Relaxed structures from a DFT study of S on Te's site in free-standing monolayer GaTe

They can include metastable forms and reference structures, such as a clean host or a free molecule. Learned potentials proposed many of the starting structures, and made any amorphous part.

A slab (Ga72STe71), relaxed in HSE06:
144
Lattice="24.5458 0 0 -12.2729 21.2573 0 0 0 21" pbc="T T F"
Te 0 2.362 7.932
Te 4.095 2.36 8.059
Te 8.181 2.364 8.101
Te 12.273 2.365 8.11
Te 16.366 2.364 8.101
Te 20.451 2.361 8.057
Te -2.046 5.908 8.058
Te 2.046 5.908 8.059
Te 6.14 5.906 8.092
Te 10.228 5.905 8.111
Te 14.318 5.905 8.111
Te 18.406 5.906 8.092
Te -4.092 9.445 8.101
Te 4.092 9.445 8.101
Te 8.183 9.448 8.111
Te 12.273 9.448 8.116
Te 16.363 9.448 8.111
Te 0 9.458 8.075
Te -6.139 12.989 8.11
Te -2.047 12.992 8.098
Te 2.047 12.992 8.098
Te 6.139 12.989 8.11
Te 10.228 12.99 8.111
Te 14.319 12.99 8.111
Te -8.185 16.534 8.101
Te -4.09 16.531 8.098
Te 0 16.533 8.101
Te 4.09 16.531 8.098
Te 8.184 16.534 8.1
Te 12.273 16.53 8.091
Te -10.225 20.074 8.058
Te -6.128 20.071 8.075
Te -2.043 20.077 8.098
Te 2.043 20.077 8.098
Te 6.127 20.071 8.074
Te 10.225 20.074 8.058
Ga -0.001 0.043 9.261
Ga -2.007 3.521 9.259
Ga 2.008 3.521 9.259
Ga 6.123 3.541 9.337
Ga 18.423 3.541 9.337
Ga -4.083 7.074 9.337
Ga 0 7.09 9.311
Ga 4.084 7.075 9.337
Ga -2.042 10.628 9.344
Ga 2.042 10.628 9.344
Ga -10.234 17.727 9.337
Ga -6.136 17.718 9.344
Ga 6.136 17.718 9.344
Ga 10.233 17.726 9.337
Ga -8.18 21.255 9.311
Ga -4.094 21.254 9.344
Ga 4.093 21.254 9.344
Ga 8.179 21.255 9.311
Ga 12.273 -0.001 9.355
Ga 10.223 3.542 9.36
Ga 14.323 3.542 9.36
Ga 8.179 7.084 9.358
Ga 12.273 7.085 9.365
Ga 16.367 7.084 9.358
Ga -6.134 10.626 9.361
Ga 6.134 10.625 9.36
Ga 10.227 10.629 9.365
Ga 14.319 10.629 9.365
Ga -8.183 14.176 9.36
Ga -4.09 14.172 9.355
Ga 0 14.17 9.352
Ga 4.09 14.172 9.355
Ga 8.183 14.175 9.36
Ga 12.273 14.175 9.358
Ga -2.046 17.715 9.351
Ga 2.046 17.715 9.351
Ga 0 0.165 11.714
Ga -1.905 3.462 11.712
Ga 1.904 3.461 11.713
Ga 4.088 0.002 11.763
Ga 8.173 -0.001 11.796
Ga 12.273 -0.001 11.806
Ga 16.373 -0.001 11.796
Ga 20.459 0.002 11.762
Ga 6.086 3.54 11.79
Ga 10.213 3.54 11.813
Ga 14.333 3.54 11.813
Ga 18.46 3.54 11.789
Ga -4.063 7.043 11.79
Ga 4.063 7.043 11.79
Ga 0 7.081 11.763
Ga 8.172 7.08 11.81
Ga 12.273 7.083 11.818
Ga 16.374 7.08 11.81
Ga -6.127 10.617 11.813
Ga -2.04 10.621 11.797
Ga 2.04 10.621 11.797
Ga 6.127 10.617 11.813
Ga 10.225 10.63 11.818
Ga 14.321 10.63 11.818
Ga -8.187 14.185 11.813
Ga -4.091 14.172 11.807
Ga 0 14.168 11.804
Ga 4.091 14.172 11.806
Ga 8.187 14.185 11.813
Ga 12.273 14.183 11.81
Ga -6.14 17.723 11.796
Ga -2.048 17.716 11.804
Ga 2.048 17.716 11.804
Ga 6.141 17.723 11.796
Ga -10.251 17.761 11.79
Ga 10.251 17.761 11.79
S 0 2.362 12.637
Te 3.996 2.36 12.999
Te 8.144 2.361 13.045
Te 16.403 2.361 13.044
Te 20.55 2.36 12.998
Te -1.996 5.822 13
Te 1.997 5.823 12.999
Te -4.071 9.415 13.045
Te 0 9.428 13.043
Te 4.071 9.415 13.045
Te -8.201 16.568 13.045
Te 8.201 16.567 13.044
Te -6.153 20.086 13.043
Te 6.153 20.086 13.042
Te -10.274 20.161 12.999
Te 10.274 20.16 12.999
Te 12.273 2.361 13.058
Te 6.117 5.893 13.051
Te 10.22 5.902 13.065
Te 14.326 5.902 13.065
Te 18.429 5.893 13.051
Te 8.176 9.443 13.065
Te 12.273 9.448 13.068
Te 16.37 9.443 13.065
Te -6.136 12.991 13.059
Te -2.045 12.983 13.054
Te 2.045 12.983 13.054
Te 6.136 12.991 13.058
Te 10.229 12.998 13.065
Te 14.317 12.998 13.065
Te -4.097 16.537 13.054
Te 0 16.533 13.054
Te 4.098 16.537 13.053
Te 12.273 16.556 13.051
Te -2.052 20.08 13.054
Te 2.052 20.08 13.054

A slab (Ga72STe71, charge -1, net moment 1 μB), relaxed in r2SCAN+rVV10:
144
Lattice="24.3866 0 0 -12.1933 21.1194 0 0 0 21" pbc="T T F"
Te 0 2.346 7.945
Te 4.067 2.353 8.047
Te 20.32 2.353 8.047
Te -2.039 5.865 8.047
Te 2.04 5.865 8.047
Te -10.166 19.94 8.047
Te 10.166 19.94 8.047
Te 8.126 2.348 8.109
Te 16.261 2.348 8.108
Te 12.194 2.356 8.097
Te 6.094 5.864 8.08
Te 10.167 5.864 8.1
Te 14.22 5.864 8.1
Te 18.293 5.865 8.08
Te -4.064 9.383 8.108
Te 0 9.401 8.063
Te 4.065 9.383 8.108
Te 8.13 9.393 8.099
Te 12.194 9.386 8.12
Te 16.257 9.393 8.099
Te -6.105 12.901 8.097
Te -2.028 12.905 8.087
Te 2.028 12.905 8.087
Te 6.106 12.901 8.097
Te 10.156 12.902 8.1
Te 14.231 12.902 8.1
Te -8.131 16.427 8.109
Te -4.064 16.43 8.087
Te 0 16.426 8.109
Te 4.064 16.43 8.087
Te 8.132 16.427 8.108
Te 12.194 16.43 8.08
Te -6.084 19.939 8.064
Te -2.036 19.944 8.088
Te 2.036 19.944 8.087
Te 6.084 19.938 8.064
Ga 0 0.036 9.27
Ga 4.064 -0.001 9.314
Ga 20.322 0 9.313
Ga -1.999 3.5 9.27
Ga 2 3.501 9.27
Ga 6.076 3.521 9.341
Ga 18.312 3.522 9.341
Ga -4.055 7.021 9.341
Ga 0 7.041 9.313
Ga 4.056 7.021 9.341
Ga -2.022 10.56 9.346
Ga 2.023 10.56 9.347
Ga -10.173 17.616 9.342
Ga -6.091 17.607 9.347
Ga 6.091 17.607 9.347
Ga 10.173 17.616 9.342
Ga -4.069 21.11 9.347
Ga 4.069 21.11 9.347
Ga 12.194 0 9.355
Ga 10.162 3.521 9.363
Ga 14.225 3.521 9.363
Ga 8.125 7.037 9.357
Ga 12.194 7.033 9.367
Ga 16.262 7.037 9.357
Ga -6.098 10.559 9.363
Ga 6.099 10.559 9.363
Ga 10.156 10.563 9.367
Ga 14.232 10.563 9.367
Ga -8.13 14.078 9.364
Ga -4.064 14.079 9.355
Ga 0 14.072 9.355
Ga 4.065 14.079 9.354
Ga 8.13 14.078 9.363
Ga 12.194 14.085 9.358
Ga -2.038 17.603 9.355
Ga 2.039 17.603 9.355
Ga 4.061 0.003 11.749
Ga 20.328 0.003 11.749
Ga 0.001 0.163 11.7
Ga -1.892 3.438 11.7
Ga 1.892 3.438 11.7
Ga 0.001 7.033 11.748
Ga 12.194 0 11.79
Ga 6.039 3.518 11.769
Ga 10.152 3.518 11.792
Ga 14.235 3.518 11.791
Ga 18.348 3.518 11.769
Ga -4.033 6.989 11.769
Ga 4.034 6.99 11.769
Ga 8.117 7.033 11.793
Ga 12.194 7.031 11.794
Ga 16.27 7.033 11.792
Ga -6.09 10.552 11.791
Ga -2.02 10.554 11.774
Ga 2.021 10.554 11.774
Ga 6.091 10.552 11.791
Ga 10.154 10.564 11.794
Ga 14.233 10.564 11.794
Ga -8.132 14.088 11.792
Ga -4.064 14.079 11.79
Ga 0 14.07 11.783
Ga 4.064 14.08 11.79
Ga 8.133 14.088 11.791
Ga 12.194 14.094 11.793
Ga -6.095 17.611 11.775
Ga -2.04 17.604 11.783
Ga 2.041 17.604 11.783
Ga 6.095 17.611 11.775
Ga -10.189 17.652 11.77
Ga 10.189 17.652 11.77
Ga -4.074 21.112 11.775
Ga 4.075 21.111 11.774
S 0 2.347 12.633
Te 8.09 2.345 13.019
Te 16.297 2.345 13.018
Te 3.969 2.354 12.997
Te 20.418 2.354 12.997
Te -1.991 5.779 12.996
Te 1.992 5.78 12.996
Te 6.07 5.851 13.044
Te 18.317 5.851 13.044
Te -4.043 9.353 13.017
Te 0 9.375 13.037
Te 4.044 9.353 13.018
Te 12.194 9.386 13.041
Te -2.026 12.894 13.046
Te 2.026 12.894 13.046
Te -4.071 16.437 13.047
Te 0 16.426 13.028
Te 4.072 16.437 13.047
Te -8.147 16.46 13.018
Te 8.147 16.46 13.018
Te 12.194 16.457 13.045
Te -2.045 19.947 13.047
Te 2.046 19.947 13.047
Te -10.215 20.026 12.997
Te -6.105 19.951 13.038
Te 6.106 19.951 13.037
Te 10.216 20.025 12.996
Te 12.194 2.353 13.053
Te 10.16 5.861 13.055
Te 14.227 5.86 13.055
Te 8.124 9.388 13.055
Te 16.264 9.388 13.055
Te -6.102 12.903 13.053
Te 6.103 12.903 13.052
Te 10.157 12.91 13.055
Te 14.23 12.91 13.055

A slab (Ga72STe71, charge -2), relaxed in r2SCAN+rVV10:
144
Lattice="24.3866 0 0 -12.1933 21.1194 0 0 0 21" pbc="T T F"
Te 4.19 2.292 7.748
Te 2.042 5.96 7.746
Te 8.206 2.338 7.886
Te 12.247 2.342 7.916
Te 0.038 2.424 7.859
Te 6.122 5.883 7.882
Te 10.193 5.886 7.909
Te -0.016 9.375 7.941
Te 4.081 9.399 7.93
Te 8.15 9.423 7.933
Te -2 19.928 7.938
Te 16.299 2.336 7.959
Te -2.056 5.8 8.048
Te 14.248 5.881 7.953
Te 18.297 5.87 7.973
Te -4.074 9.385 7.986
Te 12.209 9.425 7.963
Te 16.26 9.414 7.983
Te -6.117 12.939 8.004
Te -2.038 12.893 7.977
Te 2.035 12.9 7.957
Te 6.11 12.923 7.973
Te 10.175 12.96 8.002
Te 14.22 12.959 8.006
Te -4.065 16.419 7.972
Te 0.009 16.411 7.966
Te 4.085 16.427 7.994
Te -8.167 16.492 8.028
Te 8.149 16.468 8.025
Te 12.179 16.5 8.049
Te -6.082 19.938 7.951
Te 2.067 19.934 7.964
Te 6.141 19.951 8.028
Te 20.382 2.34 8.103
Te -10.214 20.062 8.086
Te 10.227 20.021 8.186
Ga 2.193 3.598 9.008
Ga 6.127 3.501 9.09
Ga 4.038 7.012 9.128
Ga 8.152 0.001 9.172
Ga 12.221 -0.001 9.19
Ga 4.095 0.061 9.222
Ga 10.211 3.526 9.155
Ga 14.266 3.518 9.194
Ga 0.031 6.999 9.17
Ga 8.142 7.054 9.153
Ga 12.208 7.06 9.192
Ga 16.276 7.051 9.224
Ga -2.026 10.539 9.23
Ga 2.028 10.536 9.19
Ga -6.093 10.58 9.245
Ga 6.098 10.562 9.203
Ga 10.168 10.595 9.218
Ga 14.232 10.601 9.237
Ga -4.057 14.082 9.24
Ga 0.004 14.063 9.222
Ga 4.065 14.072 9.228
Ga -6.086 17.62 9.241
Ga -2.025 17.592 9.214
Ga 2.041 17.591 9.227
Ga 4.094 21.117 9.245
Ga 18.312 3.525 9.256
Ga 20.323 7.033 9.258
Ga -8.142 14.143 9.267
Ga 8.125 14.115 9.257
Ga 12.196 14.152 9.276
Ga 6.109 17.611 9.286
Ga -10.191 17.715 9.302
Ga 20.33 0.004 9.398
Ga -1.895 3.451 9.37
Ga 10.153 17.644 9.385
Ga 0.014 0.232 9.491
Ga 2.14 3.13 11.386
Ga 6.17 3.51 11.519
Ga 8.169 0.002 11.599
Ga 10.211 3.523 11.578
Ga 14.236 3.515 11.62
Ga 0.021 6.91 11.599
Ga 3.961 6.87 11.558
Ga 8.131 7.051 11.577
Ga 12.197 7.059 11.618
Ga 2.02 10.499 11.617
Ga 6.06 10.494 11.627
Ga 10.161 10.592 11.644
Ga 0.001 14.045 11.649
Ga -2.029 17.587 11.641
Ga 0.021 21.116 11.616
Ga 4.154 0.033 11.664
Ga 0.635 1.16 11.694
Ga 18.254 3.502 11.675
Ga 20.323 7.003 11.68
Ga 16.267 7.051 11.651
Ga -2.017 10.501 11.657
Ga -6.094 10.579 11.672
Ga 14.228 10.602 11.663
Ga 4.051 14.047 11.655
Ga -4.052 14.067 11.666
Ga 8.087 14.076 11.683
Ga -8.153 14.166 11.695
Ga 12.193 14.169 11.703
Ga -6.084 17.613 11.666
Ga 2.027 17.579 11.653
Ga 6.091 17.595 11.717
Ga -10.239 17.808 11.727
Ga 4.077 21.099 11.673
Ga 22.431 3.323 11.835
Ga 10.089 17.701 11.811
Ga 8.191 21.07 11.825
Te 1.978 5.544 12.745
Te 8.193 2.364 12.818
Te 6.104 5.849 12.785
Te 10.161 5.87 12.843
Te 4.026 9.251 12.83
Te 12.207 2.35 12.868
Te 16.211 2.34 12.917
Te 4.24 2.386 12.866
Te -2.027 5.825 12.89
Te 14.216 5.871 12.875
Te 18.262 5.868 12.927
Te 0.021 9.287 12.868
Te -4.071 9.378 12.92
Te 8.132 9.376 12.872
Te 12.191 9.399 12.891
Te 16.249 9.403 12.911
Te 2.023 12.846 12.892
Te 6.06 12.831 12.903
Te -6.11 12.94 12.92
Te -2.022 12.863 12.906
Te 10.156 12.926 12.916
Te 14.22 12.94 12.936
Te -4.05 16.415 12.914
Te -0.007 16.398 12.899
Te 4.034 16.387 12.92
Te -8.163 16.534 12.926
Te -2.005 19.947 12.871
Te 2.017 19.932 12.898
Te -6.011 19.953 12.903
Te -10.167 20.21 12.906
Te 20.215 2.361 12.966
Te 8.072 16.368 12.986
Te 12.185 16.493 12.983
Te 6.048 19.927 12.98
Te 10.188 19.957 13.019
S -0.675 2.148 13.254

A slab (Ga72STe71, charge -2), relaxed in r2SCAN+rVV10:
144
Lattice="24.3866 0 0 -12.1933 21.1194 0 0 0 21" pbc="T T F"
Te 0 2.346 7.951
Te 4.068 2.362 8.017
Te 20.32 2.361 8.017
Te -2.046 5.861 8.02
Te 2.047 5.861 8.019
Te 0.001 9.406 8.039
Te -10.174 19.936 8.016
Te -6.079 19.936 8.039
Te 6.079 19.936 8.039
Te 10.174 19.936 8.015
Te 8.125 2.348 8.103
Te 16.261 2.348 8.103
Te 12.194 2.364 8.07
Te 6.088 5.861 8.058
Te 10.173 5.86 8.077
Te 14.214 5.86 8.077
Te 18.299 5.861 8.056
Te -4.064 9.382 8.102
Te 4.064 9.382 8.102
Te 8.13 9.399 8.076
Te 12.193 9.385 8.114
Te 16.257 9.399 8.075
Te -6.112 12.897 8.071
Te -2.022 12.901 8.062
Te 2.022 12.9 8.063
Te 6.112 12.897 8.071
Te 10.15 12.899 8.076
Te 14.237 12.899 8.076
Te -8.132 16.428 8.103
Te -4.063 16.437 8.061
Te 0 16.426 8.104
Te 4.064 16.437 8.061
Te 8.132 16.428 8.103
Te 12.194 16.436 8.055
Te -2.042 19.941 8.063
Te 2.042 19.941 8.062
Ga -0.001 0.024 9.257
Ga 4.06 0.001 9.291
Ga 12.194 0.002 9.334
Ga 20.326 0 9.291
Ga -2.01 3.506 9.258
Ga 2.011 3.506 9.258
Ga 6.067 3.523 9.324
Ga 10.167 3.523 9.347
Ga 14.22 3.523 9.347
Ga 18.319 3.523 9.323
Ga 0.001 7.037 9.294
Ga 4.054 7.014 9.324
Ga 8.125 7.037 9.339
Ga 16.263 7.036 9.338
Ga 20.333 7.013 9.324
Ga -2.016 10.562 9.329
Ga 2.017 10.562 9.33
Ga 6.104 10.562 9.346
Ga 18.283 10.562 9.346
Ga -4.065 14.079 9.334
Ga 0 14.065 9.338
Ga 4.066 14.079 9.334
Ga 8.129 14.072 9.346
Ga 12.194 14.085 9.338
Ga 16.258 14.072 9.346
Ga -6.085 17.611 9.329
Ga -2.045 17.606 9.338
Ga 2.045 17.606 9.338
Ga 6.086 17.611 9.329
Ga 10.179 17.622 9.323
Ga 14.208 17.622 9.323
Ga -4.07 21.104 9.329
Ga 4.07 21.104 9.329
Ga 12.193 7.027 9.351
Ga 10.151 10.565 9.35
Ga 14.237 10.565 9.35
Ga 4.058 0.004 11.738
Ga 20.33 0.003 11.738
Ga 0 0.157 11.689
Ga -1.897 3.439 11.69
Ga 1.897 3.44 11.69
Ga 0.001 7.029 11.74
Ga 12.194 -0.001 11.78
Ga 6.032 3.519 11.753
Ga 10.158 3.519 11.778
Ga 14.229 3.519 11.777
Ga 18.356 3.518 11.753
Ga -4.029 6.982 11.754
Ga 4.03 6.982 11.754
Ga 8.116 7.031 11.784
Ga 12.194 7.025 11.78
Ga 16.272 7.031 11.783
Ga -6.095 10.556 11.776
Ga -2.014 10.557 11.758
Ga 2.015 10.557 11.759
Ga 6.095 10.557 11.776
Ga 10.149 10.566 11.779
Ga 14.238 10.566 11.779
Ga -8.131 14.082 11.776
Ga -4.064 14.079 11.779
Ga 0 14.063 11.767
Ga 4.065 14.079 11.78
Ga 8.131 14.082 11.776
Ga 12.194 14.096 11.782
Ga -6.089 17.614 11.758
Ga -2.047 17.607 11.768
Ga 2.047 17.607 11.768
Ga 6.09 17.614 11.758
Ga -10.193 17.658 11.753
Ga 10.193 17.658 11.753
Ga -4.074 21.105 11.758
Ga 4.074 21.105 11.758
S 0 2.345 12.608
Te 8.09 2.344 12.991
Te 16.297 2.344 12.99
Te 3.971 2.363 12.993
Te 12.194 2.36 13.049
Te 20.418 2.362 12.992
Te -1.998 5.774 12.993
Te 2 5.775 12.994
Te 6.062 5.846 13.037
Te 18.326 5.846 13.036
Te 10.167 5.856 13.049
Te 14.22 5.856 13.048
Te -4.043 9.353 12.99
Te 0 9.382 13.03
Te 4.044 9.353 12.99
Te 8.124 9.396 13.048
Te 12.193 9.386 13.016
Te 16.264 9.395 13.048
Te -6.109 12.899 13.047
Te -2.019 12.889 13.039
Te 2.02 12.889 13.039
Te 6.109 12.9 13.048
Te 10.151 12.907 13.047
Te 14.237 12.907 13.047
Te -4.072 16.445 13.04
Te 0 16.426 13
Te 4.073 16.445 13.04
Te -8.147 16.46 12.99
Te 8.147 16.46 12.99
Te 12.194 16.467 13.036
Te -6.098 19.947 13.028
Te -2.053 19.943 13.04
Te 2.054 19.944 13.04
Te 6.099 19.947 13.028
Te -10.223 20.021 12.992
Te 10.224 20.02 12.992

A slab (Ga72STe71, charge +1, net moment 1 μB), relaxed in HSE06:
144
Lattice="24.5458 0 0 -12.2729 21.2573 0 0 0 21" pbc="T T F"
Te -0.004 2.377 7.963
Te 4.114 2.373 8.043
Te 20.431 2.37 8.025
Te -2.053 5.928 8.014
Te 2.05 5.931 8.019
Te 6.146 5.918 8.045
Te 18.4 5.915 8.045
Te 0 9.467 8.031
Te -6.108 20.067 8.045
Te 6.111 20.068 8.034
Te 8.193 2.368 8.055
Te 12.274 2.367 8.072
Te 16.357 2.367 8.055
Te 10.23 5.909 8.072
Te 14.316 5.908 8.073
Te 12.273 9.449 8.079
Te -4.094 9.452 8.059
Te 4.094 9.453 8.059
Te 8.183 9.451 8.073
Te 16.363 9.45 8.073
Te -6.136 12.988 8.07
Te -2.047 12.995 8.062
Te 2.047 12.995 8.062
Te 6.137 12.99 8.072
Te 10.224 12.986 8.066
Te 14.32 12.985 8.066
Te -8.172 16.521 8.061
Te -4.084 16.529 8.057
Te 0 16.535 8.066
Te 4.086 16.531 8.058
Te 8.172 16.524 8.058
Te 12.27 16.513 8.058
Te -10.21 20.063 8.079
Te -2.037 20.077 8.057
Te 2.04 20.078 8.059
Te 10.204 20.064 8.064
Ga -0.008 0.028 9.198
Ga -2.049 3.556 9.216
Ga 2.037 3.558 9.214
Ga 4.133 0.006 9.266
Ga 8.202 0.008 9.308
Ga 12.274 0.004 9.32
Ga 16.352 0.006 9.308
Ga 20.411 0.01 9.268
Ga 10.232 3.549 9.325
Ga 14.318 3.547 9.324
Ga 6.159 3.565 9.299
Ga 18.395 3.559 9.298
Ga -0.004 7.108 9.27
Ga 4.099 7.09 9.299
Ga 8.187 7.091 9.321
Ga 12.274 7.087 9.329
Ga 16.362 7.089 9.321
Ga 20.447 7.088 9.298
Ga -6.135 10.626 9.324
Ga -2.044 10.631 9.308
Ga 2.043 10.632 9.308
Ga 6.136 10.628 9.325
Ga 10.227 10.627 9.329
Ga 14.319 10.626 9.329
Ga 12.272 14.148 9.32
Ga -4.089 14.171 9.32
Ga 0 14.172 9.317
Ga 4.089 14.173 9.32
Ga 8.181 14.164 9.324
Ga 16.365 14.158 9.324
Ga -6.122 17.706 9.307
Ga -2.043 17.717 9.317
Ga 2.045 17.718 9.317
Ga 6.125 17.713 9.307
Ga 10.221 17.689 9.294
Ga 14.32 17.681 9.292
Ga 4.127 0.01 11.731
Ga 20.417 0.014 11.726
Ga -0.008 0.166 11.685
Ga -1.94 3.494 11.676
Ga 1.926 3.494 11.677
Ga -0.005 7.1 11.722
Ga 8.195 0.01 11.761
Ga 12.275 0.004 11.773
Ga 16.359 0.008 11.76
Ga 10.222 3.548 11.778
Ga 14.329 3.546 11.778
Ga 6.121 3.563 11.752
Ga 18.433 3.557 11.752
Ga 4.078 7.058 11.752
Ga 8.179 7.087 11.775
Ga 12.274 7.085 11.784
Ga 16.369 7.085 11.775
Ga 20.468 7.056 11.751
Ga -6.129 10.618 11.779
Ga -2.042 10.625 11.761
Ga 2.041 10.625 11.761
Ga 6.129 10.62 11.779
Ga 10.225 10.628 11.783
Ga 14.321 10.627 11.783
Ga -4.09 14.17 11.772
Ga 0 14.17 11.771
Ga 4.09 14.172 11.772
Ga 8.186 14.174 11.777
Ga 12.272 14.156 11.773
Ga 16.361 14.168 11.777
Ga -6.127 17.711 11.76
Ga -2.045 17.718 11.77
Ga 2.047 17.719 11.77
Ga 6.13 17.719 11.759
Ga 10.239 17.726 11.752
Ga 14.303 17.717 11.753
S -0.004 2.375 12.521
Te 4.011 2.373 12.934
Te -10.263 20.153 12.893
Te 10.257 20.156 12.908
Te 8.153 2.366 13.018
Te 12.274 2.364 13.027
Te 16.396 2.365 13.017
Te 20.534 2.37 12.951
Te -2.001 5.839 12.961
Te 1.997 5.84 12.957
Te 6.122 5.903 13.023
Te 10.221 5.906 13.033
Te 14.325 5.905 13.032
Te 18.424 5.901 13.022
Te -4.072 9.418 13.013
Te 0 9.433 13.012
Te 4.071 9.419 13.014
Te 8.176 9.445 13.032
Te 12.273 9.449 13.034
Te 16.37 9.444 13.032
Te -6.134 12.99 13.028
Te -2.045 12.984 13.021
Te 2.046 12.984 13.021
Te 6.135 12.992 13.027
Te 10.227 12.996 13.037
Te 14.318 12.995 13.037
Te -4.093 16.536 13.025
Te 0 16.536 13.021
Te 4.095 16.538 13.024
Te 12.27 16.542 13.006
Te -8.191 16.558 13.008
Te 8.192 16.562 13.011
Te -6.135 20.082 13
Te -2.047 20.081 13.026
Te 2.051 20.082 13.023
Te 6.139 20.084 13.009

A slab (Ga72STe71, charge -1, net moment 1 μB), relaxed in HSE06:
144
Lattice="24.5458 0 0 -12.2729 21.2573 0 0 0 21" pbc="T T F"
Te 0.002 2.374 7.933
Te 4.099 2.38 8.039
Te 20.453 2.38 8.038
Te -2.051 5.916 8.039
Te 2.057 5.917 8.04
Te -10.229 20.08 8.038
Te 10.235 20.08 8.04
Te 8.184 2.374 8.104
Te 12.276 2.383 8.097
Te 16.368 2.374 8.105
Te 6.137 5.915 8.077
Te 10.237 5.913 8.1
Te 14.315 5.913 8.1
Te 18.415 5.914 8.077
Te -4.089 9.457 8.104
Te 0.003 9.475 8.061
Te 4.095 9.457 8.104
Te 8.186 9.465 8.1
Te 12.276 9.458 8.12
Te 16.366 9.465 8.1
Te -6.142 12.996 8.096
Te -2.038 13 8.087
Te 2.044 13 8.087
Te 6.149 12.996 8.097
Te 10.225 12.996 8.099
Te 14.327 12.996 8.099
Te -8.181 16.545 8.103
Te -4.087 16.548 8.086
Te 0.003 16.544 8.107
Te 4.093 16.548 8.086
Te 8.187 16.544 8.103
Te 12.276 16.547 8.075
Te -6.119 20.079 8.06
Te -2.046 20.084 8.086
Te 2.052 20.084 8.087
Te 6.125 20.079 8.06
Ga 4.094 0.011 9.3
Ga 8.181 0.003 9.337
Ga 12.276 0.011 9.346
Ga 16.371 0.002 9.337
Ga 20.457 0.011 9.3
Ga 0.003 0.05 9.25
Ga -2.012 3.536 9.251
Ga 2.017 3.536 9.252
Ga 6.12 3.555 9.33
Ga 18.432 3.554 9.329
Ga -4.079 7.079 9.329
Ga 0.003 7.097 9.3
Ga 4.085 7.08 9.33
Ga 8.18 7.094 9.35
Ga 16.372 7.093 9.349
Ga -2.033 10.64 9.338
Ga 2.04 10.64 9.338
Ga -4.088 14.182 9.346
Ga 0.003 14.176 9.347
Ga 4.094 14.182 9.346
Ga 12.276 14.187 9.348
Ga -10.235 17.742 9.327
Ga -6.128 17.733 9.337
Ga -2.048 17.729 9.347
Ga 2.054 17.728 9.347
Ga 6.134 17.733 9.337
Ga 10.241 17.74 9.328
Ga 10.231 3.555 9.356
Ga 14.321 3.555 9.356
Ga 12.276 7.09 9.361
Ga -6.135 10.639 9.355
Ga 6.141 10.639 9.356
Ga 10.226 10.642 9.36
Ga 14.327 10.642 9.36
Ga -8.18 14.181 9.354
Ga 8.187 14.181 9.355
Ga 0.005 0.172 11.707
Ga -1.902 3.473 11.708
Ga 1.909 3.471 11.708
Ga 4.088 0.015 11.763
Ga 8.174 0.004 11.791
Ga 12.276 0.01 11.809
Ga 16.378 0.004 11.791
Ga 20.465 0.015 11.763
Ga 6.08 3.551 11.784
Ga 10.221 3.552 11.81
Ga 14.331 3.552 11.81
Ga 18.471 3.55 11.784
Ga -4.056 7.048 11.784
Ga 4.062 7.049 11.785
Ga 0.003 7.088 11.764
Ga 8.172 7.089 11.812
Ga 12.276 7.088 11.815
Ga 16.38 7.089 11.811
Ga -6.127 10.632 11.809
Ga -2.031 10.634 11.791
Ga 2.038 10.634 11.792
Ga 6.134 10.632 11.81
Ga 10.224 10.643 11.814
Ga 14.329 10.643 11.814
Ga -8.182 14.192 11.809
Ga -4.088 14.182 11.808
Ga 0.003 14.174 11.801
Ga 4.094 14.182 11.809
Ga 8.189 14.191 11.809
Ga 12.276 14.197 11.81
Ga -6.133 17.738 11.79
Ga -2.051 17.73 11.801
Ga 2.056 17.73 11.801
Ga 6.139 17.738 11.791
Ga -10.251 17.777 11.782
Ga 10.257 17.776 11.782
S 0.002 2.374 12.624
Te 3.997 2.381 13.003
Te 8.145 2.371 13.029
Te 16.406 2.371 13.028
Te 20.555 2.382 13.002
Te -2.003 5.827 13.002
Te 2.008 5.827 13.001
Te -4.067 9.426 13.029
Te 0.003 9.447 13.045
Te 4.073 9.426 13.03
Te 0.003 16.545 13.04
Te -8.198 16.579 13.027
Te 8.204 16.579 13.028
Te -6.144 20.093 13.045
Te 6.15 20.093 13.045
Te -10.28 20.166 13.001
Te 10.287 20.165 13
Te 12.276 2.379 13.064
Te 6.11 5.899 13.053
Te 10.229 5.909 13.067
Te 14.323 5.909 13.067
Te 18.442 5.898 13.052
Te 8.179 9.46 13.067
Te 12.276 9.458 13.055
Te 16.373 9.46 13.067
Te -6.14 12.998 13.063
Te -2.036 12.988 13.056
Te 2.042 12.989 13.057
Te 6.146 12.998 13.063
Te 10.226 13.006 13.067
Te 14.326 13.005 13.066
Te -4.097 16.556 13.056
Te 4.102 16.556 13.057
Te 12.276 16.578 13.051
Te -2.057 20.088 13.057
Te 2.063 20.088 13.057
